## layer of adsorbed CH₃O on Ni/Si-terminated NiSi(010) (lattice parameters b < a < c), 1.16 nm² cell
optB88-vdW//rev-vdW-DF2 results
remark: not checked against measurements; the surface itself rearranges; may be far too high, as forms that rebuild the surface were set aside
mean formation energy per adsorbate (10.4 per nm², against CH4(g), H2O(g) and H2(g)): 0.28 eV

## an adlayer of atomic Br on Si-terminated TiSi(210) (axes b < c < a), 0.97 nm² cell
RPBE//rev-vdW-DF2 results
remark: not checked against measurements; at best metastable in rev-vdW-DF2; lies above a mixture of thinner and denser layers in rev-vdW-DF2
mean formation energy per adsorbate (11.3 per nm², against Br2(g)): -0.46 eV

## an adlayer of Me-amd on Al/Ni-terminated NiAl(110), 0.94 nm² cell, Me-amd: N,N'-dimethylacetamidinate
r2SCAN+rVV10//rev-vdW-DF2 results
remark: not checked against measurements
mean formation energy per adsorbate (1.1 per nm², against CH4(g), NH3(g) and H2(g)): 3.71 eV
mean formation energy per adsorbate (2.1 per nm², against CH4(g), NH3(g) and H2(g)): 3.76 eV
mean formation energy per adsorbate (3.2 per nm², against CH4(g), NH3(g) and H2(g)): 3.91 eV
mean formation energy per adsorbate (4.3 per nm², against CH4(g), NH3(g) and H2(g)): 4.31 eV

## adlayer of Cp on Sc/Si-terminated ScSi(010) (axes c < a < b), 1.6 nm² cell
rev-vdW-DF2 results
remark: not checked against measurements; a forced packing, past saturation; lies above a mixture of thinner and denser layers in rev-vdW-DF2
mean formation energy per adsorbate (5.0 per nm², against CH4(g) and H2(g)): 5.03 eV